Calculated properties

reaction MoCp2Cl2* + Zn* → MoCp2Cl* + ZnCl* on Mo(110); rev-vdW-DF2 (remark: the barrier may be far too high, as the path may not begin at the reactant's lowest pose; DFT didn't follow the whole path); Mo–Cl distance in the transition state, breaking bond: 2.44 angstrom; r(Cl···Zn) of the newly forming bond in the transition structure: 4.08 angstrom; imaginary frequency of the transition state (magnitude, rigid slab): 49 cm⁻¹; total net Bader charge of the adsorbed species in the TS geometry: -1.16 e; ZPE difference between transition state and initial state: 0.03 eV
MoO2Cl2* → MoO2Cl* + Cl* step on Si-terminated t-MoSi2(112) at a CH3 precoverage of 6.5 nm⁻², 1.24 nm² cell; rev-vdW-DF2 (remark: the layer has a lower arrangement that the search missed; the surface itself rearranges; the layer rearranges into a higher form than its reference, and a lower one may exist; may include a further rebuilding of the surface); Mo–Cl distance in the transition state, breaking bond: 3.20 angstrom; imaginary frequency of the transition state (magnitude, rigid slab): 45 cm⁻¹; total net Bader charge of the adsorbed species in the TS geometry: -3.10 e; ZPE difference between transition state and initial state: -0.01 eV